Simulation summary

zinc blende gallium(III) arsenide, tantalum at the gallium position, +1 charge state with 1 unpaired e⁻ / r²SCAN (remark: the force constants are rough; sensitive to a small gap between the defect's levels) / radial force constant k_r between Ta and each of its 4 nearest As neighbours 9.5 eV/Å²